DFT results

Formula	Method	Remark	d_TS(ad–Zr), shortest, lowest-barrier hop [angstrom]	z_TS − z_top(clean) for the lowest-barrier hop [angstrom]	Bader charge at the saddle point of the lowest-barrier hop [e]	abs(m_s) of the adatom from Hirshfeld partitioning, saddle point of the lowest-barrier hop [μ_B]
single Ru adatom on the Cu(111) surface whose outermost layer is one-quarter Zr	r2SCAN+rVV10	the added element's arrangement is assumed	2.14	1.39	-0.66	0.00